Computed values

formula; space group; method; remark; result
CuNO3; R-3c; DFT-PBEsol; -; "ρ_calc 4.269 g/cm3; average distance from each atom to its closest neighbor 1.449 angstrom; a-axis lattice constant 4.664 angstrom; unit cell dimension c 15.55 angstrom; average of the 6 shortest interatomic distances from the Cu site 2.147 angstrom"
GaTaSe4; P2/c; DFT-PBEsol; -; "ρ_calc 6.568 g/cm3; average distance from each atom to its closest neighbor 2.438 angstrom; a-axis lattice constant 5.981 angstrom; unit-cell edge length b 7.586 angstrom; unit cell dimension c 6.451 angstrom; conventional unit cell angle β 101.8 deg"
FeGa2Se4; I-42m; DFT-PBEsol; -; "ρ_calc 5.208 g/cm3; average distance from each atom to its closest neighbor 2.395 angstrom; a-axis lattice constant 5.403 angstrom; unit cell dimension c 11.16 angstrom; average of the 4 shortest interatomic distances from the Fe site 2.380 angstrom"
MgCd3HgSeTe4; Cm; DFT-HSE06; -; "ρ_calc 5.669 g/cm3; average distance from each atom to its closest neighbor 2.754 angstrom; a-axis lattice constant 23.76 angstrom; unit-cell edge length b 4.578 angstrom; unit cell dimension c 6.444 angstrom; conventional unit cell angle β 105.7 deg"
CuGaC4P2N2; Cmm2; DFT-r2SCAN; -; "ρ_calc 1.889 g/cm3; average distance from each atom to its closest neighbor 1.464 angstrom; a-axis lattice constant 8.277 angstrom; unit-cell edge length b 9.572 angstrom; unit cell dimension c 6.019 angstrom; average distance between each N atom and its closest neighbour 1.153 angstrom"
Pt2MgGa intermetallic; P4/mmm; DFT-r2SCAN; -; "ρ_calc 13.27 g/cm3; average distance from each atom to its closest neighbor 2.683 angstrom; a-axis lattice constant 2.907 angstrom; unit cell dimension c 7.167 angstrom; average of the 12 shortest interatomic distances from the Mg site 2.850 angstrom"
chalcopyrite zinc tin nitride; I-42d; DFT-r2SCAN; -; "ρ_calc 6.533 g/cm3; average distance from each atom to its closest neighbor 2.057 angstrom; a-axis lattice constant 4.746 angstrom; unit cell dimension c 9.575 angstrom; average of the 4 shortest interatomic distances from the Zn site 2.052 angstrom"
Mn3Mo; Immm; DFT-r2SCAN; doubtful; "ρ_calc 7.531 g/cm3; average distance from each atom to its closest neighbor 2.599 angstrom; a-axis lattice constant 3.217 angstrom; unit-cell edge length b 4.190 angstrom; unit cell dimension c 8.531 angstrom; first-shell ⟨d⟩ at the Mn site 2.779 angstrom"
vanadium cobalt silicide (VCoSi); P-62m; DFT-r2SCAN; -; "ρ_calc 6.416 g/cm3; average distance from each atom to its closest neighbor 2.345 angstrom; a-axis lattice constant 5.901 angstrom; unit cell dimension c 3.552 angstrom; average of the 15 shortest interatomic distances from the V site 2.748 angstrom"
B2Al2P3Sb; R3m; DFT-r2SCAN; -; "ρ_calc 3.421 g/cm3; average distance from each atom to its closest neighbor 2.158 angstrom; a-axis lattice constant 3.277 angstrom; unit cell dimension c 45.46 angstrom; average of the 4 shortest interatomic distances from the B site 2.033 angstrom"
indium mercury bismuth antimonide (InHgBi2Sb2); Pm; DFT-r2SCAN; -; "ρ_calc 8.774 g/cm3; average distance from each atom to its closest neighbor 3.060 angstrom; a-axis lattice constant 5.621 angstrom; unit-cell edge length b 4.362 angstrom; unit cell dimension c 7.540 angstrom; conventional unit cell angle β 90.92 deg"
InGa2AlP4; P-42m; DFT-HSE06; -; "ρ_calc 3.881 g/cm3; average distance from each atom to its closest neighbor 2.398 angstrom; a-axis lattice constant 5.570 angstrom; unit cell dimension c 5.587 angstrom; average of the 4 shortest interatomic distances from the P site 2.416 angstrom"
Cd3ZnSe4; P-4m2; DFT-r2SCAN; -; "ρ_calc 5.480 g/cm3; average distance from each atom to its closest neighbor 2.587 angstrom; a-axis lattice constant 4.237 angstrom; unit cell dimension c 12.13 angstrom; average of the 4 shortest interatomic distances from the Se site 2.607 angstrom"
VAu intermetallic; P4/nmm; DFT-r2SCAN; -; "ρ_calc 13.29 g/cm3; average distance from each atom to its closest neighbor 2.669 angstrom; a-axis lattice constant 3.195 angstrom; unit cell dimension c 6.069 angstrom; average of the 14 shortest interatomic distances from the V site 2.871 angstrom"
zirconium indium silicide (Zr3In2Si); P4/mmm; DFT-r2SCAN; -; "ρ_calc 7.167 g/cm3; average distance from each atom to its closest neighbor 2.974 angstrom; a-axis lattice constant 3.091 angstrom; unit cell dimension c 12.89 angstrom; average of the 12 shortest interatomic distances from the Si site 2.934 angstrom"
BaLaAg2Sn2 intermetallic; P-3m1; DFT-PBEsol; -; "ρ_calc 7.180 g/cm3; average distance from each atom to its closest neighbor 3.036 angstrom; a-axis lattice constant 4.879 angstrom; unit cell dimension c 8.183 angstrom; average of the 3 shortest interatomic distances from the Ag site 2.818 angstrom"
TiMoRu3Co3 intermetallic; P4mm; DFT-r2SCAN; -; "ρ_calc 10.23 g/cm3; average distance from each atom to its closest neighbor 2.553 angstrom; a-axis lattice constant 3.696 angstrom; unit cell dimension c 7.410 angstrom; average of the 12 shortest interatomic distances from the Co site 2.573 angstrom"
lithium silver chloride (Li4AgCl5); R-3m; DFT-r2SCAN; -; "ρ_calc 2.934 g/cm3; average distance from each atom to its closest neighbor 2.587 angstrom; a-axis lattice constant 3.660 angstrom; unit cell dimension c 45.80 angstrom; average of the 6 shortest interatomic distances from the Li site 2.570 angstrom"
CaGaTaO5; C2/c; DFT-r2SCAN; -; "ρ_calc 5.939 g/cm3; average distance from each atom to its closest neighbor 1.927 angstrom; a-axis lattice constant 6.757 angstrom; unit-cell edge length b 9.068 angstrom; unit cell dimension c 7.418 angstrom; conventional unit cell angle β 114.2 deg"
MnIr7 intermetallic; Fm-3m; DFT-r2SCAN; not the ground state; "ρ_calc 20.61 g/cm3; average distance from each atom to its closest neighbor 2.712 angstrom; a-axis lattice constant 7.670 angstrom; average of the 12 shortest interatomic distances from the Mn site 2.712 angstrom"
RuCo8 intermetallic; I4/mmm; DFT-r2SCAN; -; "ρ_calc 9.337 g/cm3; average distance from each atom to its closest neighbor 2.460 angstrom; a-axis lattice constant 7.551 angstrom; unit cell dimension c 3.571 angstrom; average of the 12 shortest interatomic distances from the Co site 2.516 angstrom"
strontium ruthenium silver nitride (Sr2RuAgN); P4/mmm; DFT-r2SCAN; -; "ρ_calc 5.927 g/cm3; average distance from each atom to its closest neighbor 2.505 angstrom; a-axis lattice constant 5.427 angstrom; unit cell dimension c 3.787 angstrom; average of the 2 shortest interatomic distances from the Ru site 1.894 angstrom"
potassium calcium iridium hydride (KCaIrH6); F-43m; DFT-r2SCAN; -; "ρ_calc 4.333 g/cm3; average distance from each atom to its closest neighbor 1.894 angstrom; a-axis lattice constant 7.520 angstrom; average of the 12 shortest interatomic distances from the K site 2.667 angstrom"
sodium barium tantalum oxide (NaBa2TaO5); Immm; DFT-r2SCAN; -; "ρ_calc 5.993 g/cm3; average distance from each atom to its closest neighbor 2.256 angstrom; a-axis lattice constant 4.012 angstrom; unit-cell edge length b 6.310 angstrom; unit cell dimension c 12.23 angstrom; average of the 10 shortest interatomic distances from the Na site 3.076 angstrom"